| Formula | System | Theory | Remark | Result |
|---|---|---|---|---|
| Ir(111) with subsurface interstitial F | 1.7 F atoms/nm², lowest-energy site 2.15–4.3 Å below the surface | RPBE on rescaled rev-vdW-DF2 geometries | the same calculation in rev-vdW-DF2 missed its lab check on pure metals | fluorine incorporation energy for μ_F = E(HF) − ½ E(H2) (gas-phase references, negative if exothermic) 6.94 eV; E − E(F on surface) 6.51 eV |
| subsurface interstitial B under the Pt(111) surface | 2.1 B atoms/nm², most stable site up to 2.15 Å deep | BEEF-vdW on rescaled rev-vdW-DF2 geometries | the same calculation in rev-vdW-DF2 missed its lab check on pure metals | boron absorption energy (gas reference: BH3 minus 3/2 H2, negative for exothermic uptake) -1.98 eV; E − E(B on surface) -0.62 eV |
| subsurface interstitial F under the Al-terminated γ-TiAl(110) surface | indices of the four-atom cell, 1.5 F atoms/nm², most stable site up to 2.15 Å deep | r2SCAN+rVV10 on rescaled rev-vdW-DF2 geometries | the same calculation in rev-vdW-DF2 missed its lab check on pure metals; the slab may have a lower magnetic state | fluorine incorporation energy for μ_F = E(HF) − ½ E(H2) (gas-phase references, negative if exothermic) 0.54 eV; E − E(F on surface) 2.15 eV |
| interstitially dissolved hydrogen just under the stepped (10-15) face of ruthenium | 1.0 H atoms/nm², lowest-energy site 2.15–4.3 Å below the surface | RPBE on rescaled rev-vdW-DF2 geometries | the same calculation in rev-vdW-DF2 missed its lab check on pure metals | H solution energy relative to half a gas-phase H2 molecule (negative if exothermic) 0.45 eV; E − E(H on surface) 0.98 eV |
| Ta(110) with subsurface interstitial O | 1.6 O nm⁻², minimum-energy subsurface site no deeper than 2.15 Å | BEEF-vdW on rescaled rev-vdW-DF2 geometries | the same calculation in rev-vdW-DF2 missed its lab check on pure metals | ΔE_abs of O vs. gas-phase H2O − H2 (negative = exothermic) -0.58 eV; E − E(O on surface) 2.04 eV |
| B absorbed interstitially just under the Si-terminated CoSi2(111) surface | 2.0 B nm⁻², minimum-energy subsurface site no deeper than 2.58 Å | BEEF-vdW on rescaled rev-vdW-DF2 geometries | the same calculation in rev-vdW-DF2 missed its lab check on pure metals; the thin clean slab is slightly more stable with its upper planes slid; metastable, as a structure with a displaced host atom lies over 1 eV lower | boron absorption energy (gas reference: BH3 minus 3/2 H2, negative for exothermic uptake) 1.03 eV; E − E(B on surface) 0.98 eV |
| Cu(110) with subsurface interstitial H | 1.8 H nm⁻², minimum-energy subsurface site no deeper than 2.15 Å | r2SCAN+rVV10 on rescaled rev-vdW-DF2 geometries | the same calculation in rev-vdW-DF2 missed its lab check on pure metals | H solution energy relative to half a gas-phase H2 molecule (negative if exothermic) 0.37 eV; E − E(H on surface) 0.58 eV |
| S at a subsurface interstitial site of the Ni/Si-terminated NiSi(111) surface | axes b < a < c, 1.3 S atoms/nm², most stable site up to 2.15 Å deep | RPBE on rescaled rev-vdW-DF2 geometries | the same calculation in rev-vdW-DF2 missed its lab check on pure metals; a whole plane shifted sideways, so it may depend on the slab's size; metastable, as a structure with a displaced host atom lies over 1 eV lower | ΔE_abs of S vs. gas-phase H2S − H2 (negative = exothermic) 3.34 eV; E − E(S on surface) 4.26 eV |
| N absorbed interstitially just under the Si-terminated NiSi2(111) surface | 2.0 N nm⁻², minimum-energy subsurface site no deeper than 2.58 Å | rev-vdW-DF2 | this method missed its lab check on pure metals; a whole plane shifted sideways, so it may depend on the slab's size | nitrogen absorption energy (gas reference: NH3 minus 3/2 H2, negative for exothermic uptake) 1.79 eV; E − E(N on surface) 0.38 eV |
| subsurface interstitial O under the Al-terminated Al3Ti(110) surface | 1.4 O atoms/nm², most stable site 2.15 to 5 Å deep | r2SCAN+rVV10 on rescaled rev-vdW-DF2 geometries | the same calculation in rev-vdW-DF2 missed its lab check on pure metals | ΔE_abs of O vs. gas-phase H2O − H2 (negative = exothermic) -0.27 eV; E − E(O on surface) 1.78 eV |
| interstitially dissolved hydrogen just under the stepped (321) face of molybdenum | 1.8 H nm⁻², minimum-energy subsurface site no deeper than 2.15 Å | RPBE on rescaled rev-vdW-DF2 geometries | the same calculation in rev-vdW-DF2 missed its lab check on pure metals | H solution energy relative to half a gas-phase H2 molecule (negative if exothermic) 0.69 eV; E − E(H on surface) 1.35 eV |
| B absorbed interstitially just under the Si-terminated TaSi2(10-12) surface | 1.0 B atoms/nm², lowest-energy site 2.15–4.3 Å below the surface | r2SCAN+rVV10 on rescaled rev-vdW-DF2 geometries | the same calculation in rev-vdW-DF2 missed its lab check on pure metals | boron absorption energy (gas reference: BH3 minus 3/2 H2, negative for exothermic uptake) -0.29 eV; E − E(B on surface) 0.67 eV |
| B at a subsurface interstitial site of the Al/Ni-terminated NiAl(110) surface | 1.4 B atoms/nm², lowest-energy site 2.15–4.3 Å below the surface | BEEF-vdW on rescaled rev-vdW-DF2 geometries | the same calculation in rev-vdW-DF2 missed its lab check on pure metals; a whole plane shifted sideways, so it may depend on the slab's size | boron absorption energy (gas reference: BH3 minus 3/2 H2, negative for exothermic uptake) 1.49 eV; E − E(B on surface) 1.56 eV |
| subsurface sulfur occupying an interstitial position in Si-terminated tetragonal MoSi2(112) | 1.2 S nm⁻², minimum-energy subsurface site no deeper than 2.15 Å | RPBE on rescaled rev-vdW-DF2 geometries | the same calculation in rev-vdW-DF2 missed its lab check on pure metals; metastable, as a structure with a displaced host atom lies over 1 eV lower | ΔE_abs of S vs. gas-phase H2S − H2 (negative = exothermic) 4.21 eV; E − E(S on surface) 5.15 eV |
| H at a subsurface interstitial site of the Al/Rh-terminated RhAl(110) surface | 1.3 H nm⁻², minimum-energy subsurface site no deeper than 2.15 Å | RPBE on rescaled rev-vdW-DF2 geometries | the same calculation in rev-vdW-DF2 missed its lab check on pure metals | H solution energy relative to half a gas-phase H2 molecule (negative if exothermic) 0.86 eV; E − E(H on surface) 1.17 eV |
| subsurface interstitial H under the Co/Si-terminated CoSi(100) surface | 1.3 H atoms/nm², most stable site 2.15 to 4.3 Å deep | rev-vdW-DF2 | this method missed its lab check on pure metals; the clean slab may be magnetic | H solution energy relative to half a gas-phase H2 molecule (negative if exothermic) 0.76 eV |
| subsurface O_i in TiSi2(111) (C54 phase, Si termination) | axes a < b < c, 1.5 O atoms/nm², most stable site up to 2.15 Å deep | rev-vdW-DF2 | this method missed its lab check on pure metals; the clean surface is partly reconstructed | ΔE_abs of O vs. gas-phase H2O − H2 (negative = exothermic) 0.50 eV; E − E(O on surface) 1.66 eV |
| subsurface interstitial O under the Rh(110) surface | 1.6 O atoms/nm², most stable site up to 2.15 Å deep | BEEF-vdW on rescaled rev-vdW-DF2 geometries | the same calculation in rev-vdW-DF2 missed its lab check on pure metals | ΔE_abs of O vs. gas-phase H2O − H2 (negative = exothermic) 3.31 eV; E − E(O on surface) 3.00 eV |
| subsurface interstitial C under the Si-terminated Mo3Si(110) surface | 1.5 C atoms/nm², most stable site 2.15 to 4.3 Å deep | BEEF-vdW on rescaled rev-vdW-DF2 geometries | the same calculation in rev-vdW-DF2 missed its lab check on pure metals | E_abs(C) relative to gas-phase CH4 minus 2 H2 (negative = energetically favorable) 3.94 eV; E − E(C on surface) 1.45 eV |
| W(110) with subsurface interstitial F | 1.8 F atoms/nm², lowest-energy site 2.15–4.3 Å below the surface | RPBE on rescaled rev-vdW-DF2 geometries | the same calculation in rev-vdW-DF2 missed its lab check on pure metals | fluorine incorporation energy for μ_F = E(HF) − ½ E(H2) (gas-phase references, negative if exothermic) 5.70 eV; E − E(F on surface) 6.60 eV |
| O absorbed interstitially just under the Si-terminated IrSi(011) surface | axes b < a < c, 1.3 O atoms/nm², most stable site 2.15 to 4.3 Å deep | r2SCAN+rVV10 on rescaled rev-vdW-DF2 geometries | the same calculation in rev-vdW-DF2 missed its lab check on pure metals; a whole plane shifted sideways, so it may depend on the slab's size | ΔE_abs of O vs. gas-phase H2O − H2 (negative = exothermic) 2.31 eV; E − E(O on surface) 2.29 eV |
| subsurface interstitial N under the Al/Ir-terminated IrAl(110) surface | 2.0 N atoms/nm², most stable site 2.15 to 4.3 Å deep | rev-vdW-DF2 | this method missed its lab check on pure metals; a whole plane shifted sideways, so it may depend on the slab's size | nitrogen absorption energy (gas reference: NH3 minus 3/2 H2, negative for exothermic uptake) 3.91 eV; E − E(N on surface) 2.82 eV |
| subsurface interstitial N under the Si-terminated tetragonal WSi2(112) surface | 1.2 N atoms/nm², most stable site up to 2.15 Å deep | BEEF-vdW on rescaled rev-vdW-DF2 geometries | the same calculation in rev-vdW-DF2 missed its lab check on pure metals | nitrogen absorption energy (gas reference: NH3 minus 3/2 H2, negative for exothermic uptake) 2.07 eV; E − E(N on surface) 2.11 eV |
| Al(111) with subsurface interstitial O | 2.0 O nm⁻², minimum-energy subsurface site no deeper than 2.15 Å | r2SCAN+rVV10 on rescaled rev-vdW-DF2 geometries | the same calculation in rev-vdW-DF2 missed its lab check on pure metals | ΔE_abs of O vs. gas-phase H2O − H2 (negative = exothermic) -1.31 eV; E − E(O on surface) 0.87 eV |
| C at a subsurface interstitial site of the Al/Sc-terminated Al3Sc(111) surface | 1.1 C nm⁻², minimum-energy subsurface site no deeper than 2.15 Å | RPBE on rescaled rev-vdW-DF2 geometries | the same calculation in rev-vdW-DF2 missed its lab check on pure metals | E_abs(C) relative to gas-phase CH4 minus 2 H2 (negative = energetically favorable) 1.84 eV; E − E(C on surface) -0.40 eV |
| Pd(100) with subsurface interstitial C | 1.6 C nm⁻², minimum-energy subsurface site no deeper than 2.15 Å | rev-vdW-DF2 | this method missed its lab check on pure metals | E_abs(C) relative to gas-phase CH4 minus 2 H2 (negative = energetically favorable) 1.34 eV; E − E(C on surface) 0.57 eV |